According to PW91, cubic Ga3AlN4 [P-43m, cubic] (remark: doubtful: it includes the strain energy of another functional's geometry) has a mixing energy relative to GaN and AlN in the F-43m structure of 2.020 meV/atom.
At the DFT-PBE level, monoclinic Pb5Se3Te2(100) [C2/m, monoclinic] (19.4 Å film) shows a calculated energy band gap of 0.6 eV.